Calculated properties

bare molybdenum(110), Mo(CO)6 adsorbed on a full inhibitor layer of methanethiol (bound by MeSH → CH3S* + ½ H2; 7.8 per nm²), less one molecule per cell,, 1.54 nm² of surface per supercell by optB88-vdW//r2SCAN+rVV10 (remark: not checked against measurements) → molecular adsorption energy (negative if bound) -0.61 eV
OH-terminated amorphous SiO2 (4.1 OH nm⁻²), MoF6 adsorbed on a full inhibitor layer of acetic acid (bound by AcOH + OH* → C2H3O2* + H2O; 3.4 per nm²), less one molecule per cell,, 1.45 nm² of surface per supercell by r2SCAN+rVV10 (remark: not checked against measurements; one patch of a glass that a learned potential made; the slab has a lower form) → molecular adsorption energy (negative if bound) -0.42 eV
OH-terminated amorphous Al2O3 (7.2 OH nm⁻²), GaCl3 adsorbed on a full inhibitor layer of (dimethylamino)trimethylsilane (bound by SiMe3(NMe2) + H* → SiC3H9* + C2H7N; 2.7 per nm²), 1.11 nm² of surface per supercell by ωB97M-V//r2SCAN+rVV10 (remark: not checked against measurements; one patch of a glass that a learned potential made; the slab has a lower form) → molecular adsorption energy (negative if bound) -1.45 eV
bare ruthenium(0001), tricarbonyl(trimethylenemethane)ruthenium adsorbed on a full inhibitor layer of ethanol (bound by EtOH → C2H5O* + ½ H2; 5.7 per nm²), less one molecule per cell,, 1.57 nm² of surface per supercell by r2SCAN+rVV10 (remark: not checked against measurements; it binds more strongly between the inhibitors) → molecular adsorption energy (negative if bound) -0.42 eV
bare tungsten(110), tetrakis(ethylmethylamido)hafnium adsorbed on a full inhibitor layer of trimethoxy(propyl)silane (bound by Si(nPr)(OMe)3 → SiC5H13O2* + CH2O* + ½ H2; 2.0 per nm²), less one molecule per cell,, 1.48 nm² of surface per supercell by r2SCAN+rVV10 (remark: not checked against measurements; the reference layer relaxed to a lower form) → molecular adsorption energy (negative if bound) -1.37 eV
beta-Si3N4 (0001) with 6.0 OH and 6.0 NH groups per nm², methoxo(methyl)bis(methylcyclopentadienyl)hafnium adsorbed, 1.50 nm² of surface per supercell by rev-vdW-DF2//r2SCAN+rVV10 (remark: not checked against measurements; the slab has a lower form) → molecular adsorption energy (negative if bound) -0.97 eV
bare Cu(111), H2 adsorbed on a full inhibitor layer of iodoethane (bound by EtI → C2H5* + I*; 2.7 per nm²), 1.48 nm² cell by RPBE//r2SCAN+rVV10 (remark: r2SCAN+rVV10 missed its lab check on layers' densities and losses) → molecular adsorption energy (negative if bound) 0.03 eV
amorphous HfO2 with 6.7 OH per nm², tricarbonyl(trimethylenemethane)ruthenium adsorbed on a full inhibitor layer of 3-hexyne (bound by hexyne + H* → C6H11*; 2.5 per nm²), 1.19 nm² cell by ωB97M-V//r2SCAN+rVV10 (remark: not checked against measurements; one patch of a glass that a learned potential made) → molecular adsorption energy (negative if bound) -0.63 eV